Calculated properties

- SiCl4 adsorbed on bare Ge(111), with adatoms and rest atoms (2×2), undissociated, 0.60 molecules/nm²: r2SCAN+rVV10 (remark: at best metastable, as a reacted form is lower in r2SCAN+rVV10) shortest non-bonded adsorbate Cl to surface Ge distance 3.79 angstrom, maximum change in Si–Cl bond length upon adsorption 0.003 angstrom